First-principles data

trigonal Pd2HfO6 (space group P-31m, No. 162) was studied in r²SCAN+rVV10, where its mean electron mass equals 0.59 m_e.